Simulation summary

r²SCAN with semicore states gives an O atom (bonded to 2 In and 1 Zn at 1.94 to 2.08 Å) in a-InGaZnO<sub>4</sub> (cooling rate 3 K/ps) (defect-free, quenched sample 2) (remark: such values missed their lab check; a learned potential made the glass) a ¹⁷O QCC (C_Q) of 5.04 MHz.